Calculated properties

Formula, Case, Theory, Wiberg bond order from Cr to Cl, Lowest Wiberg bond order from Cr to hydroxide, Highest Wiberg bond order from Cr to hydroxide, Wiberg bond order from Cr to water
[CrCl(OH)3(H2O)2]- (solvent: water), "octahedral, spin multiplicity 4", ωB97M-V/SMD//B3LYP-D4 with no outer waters, 0.36, 0.54, 0.57, 0.21